- O7Sb2Zn2 (C2/c), lattice parameters set to Zn2V2O7 values: DFT-r2SCAN lowest Γ-point phonon frequency excluding acoustic modes (imaginary reported as negative) 47.36 cm-1, ε∞ (isotropic average) 4.008, polarization-averaged long-wavelength refractive index 2.002
- SnGeSi (Imm2): SevenNet-l3i5 (machine-learned potential) lowest Γ-point phonon frequency excluding acoustic modes (imaginary reported as negative) 53.94 cm-1
- LiNaS (F-43m): PBEsol+D3(BJ) lowest Γ-point phonon frequency excluding acoustic modes (imaginary reported as negative) 275.5 cm-1
- B2BaRh3 (P6/mmm), +2% (0001) biaxial strain, out-of-plane dimension fixed: DFT-r2SCAN lowest Γ-point phonon frequency excluding acoustic modes (imaginary reported as negative) 77.97 cm-1
- indium mononitride (InN) (F-43m), -4.5% (110) biaxial strain, out-of-plane dimension fixed: vdW-DF3-opt1 lowest Γ-point phonon frequency excluding acoustic modes (imaginary reported as negative) 506.1 cm-1
- AlMgZr2 (P4/mmm): DFT-r2SCAN lowest Γ-point phonon frequency excluding acoustic modes (imaginary reported as negative) 157.3 cm-1, ρph(300 K) in the ab plane 29.17 μΩ cm, phonon-limited resistivity along the c axis at 300 K 58.67 μΩ cm, electron-phonon coupling constant λ 0.552, electron mean free path (EMFP) at 300 K 3.804 nm
- AlAs3BiIn3 (R3m): DFT-PBEsol lowest Γ-point phonon frequency excluding acoustic modes (imaginary reported as negative) 21.94 cm-1
- CdI2-type silicon(IV) sulfide, -0.5% [11-20] uniaxial strain: rVV10 lowest Γ-point phonon frequency excluding acoustic modes (imaginary reported as negative) 221.3 cm-1